* C$_{12}$H$_{8}$F$_{12}$I$_{2}$N$_{2}$ [P-1, #2]: r²SCAN+rVV10 electron effective mass m$_{e}$* at 5° to [1−1−1] 4.8 mₑ, effective electron mass at 12° to the a direction 9.2 mₑ
* SrCaZnAs2 [Cmc21]: r²SCAN+rVV10 electron effective mass along the a axis 0.15 mₑ, effective electron mass in the c direction 0.68 mₑ, b-axis electron effective mass 1.1 mₑ
* Mg$_{2}$SnO$_{4}$ (magnesium orthostannate) [Pbam, #55]: r2SCAN meta-GGA b-axis electron effective mass 0.31 mₑ, effective electron mass in the c direction 0.31 mₑ, electron effective mass along the a axis 0.39 mₑ
* Na$_{2}$CuFeO$_{4}$ [P2/m, #10]: r²SCAN+U electron effective mass along the a axis 0.84 mₑ, b-axis electron effective mass 1.1 mₑ
* Ca3LaP2N [Immm]: r2SCAN meta-GGA electron effective mass along the a axis 0.19 mₑ, b-axis electron effective mass 0.73 mₑ, effective electron mass in the c direction 0.79 mₑ
* CuMoTeO6 [P21212]: r²SCAN+rVV10 electron effective mass along the a axis 2.9 mₑ, effective electron mass in the c direction 9.2 mₑ, b-axis electron effective mass 12 mₑ
* Li$_{4}$MnSnW$_{2}$O$_{12}$ [P1, #1]: r²SCAN+U electron effective mass m$_{e}$* at 16° to [1−10] 0.55 mₑ, electron effective mass m$_{e}$* at 20° to [110] 0.71 mₑ
* K$_{2}$Ge$_{2}$Se$_{5}$ [P2$_{1}$/m, #11]: r²SCAN+rVV10 b-axis electron effective mass 0.46 mₑ, electron effective mass m$_{e}$* at 4° to [101] 0.66 mₑ, electron effective mass m$_{e}$* at 5° to [10−1] 0.71 mₑ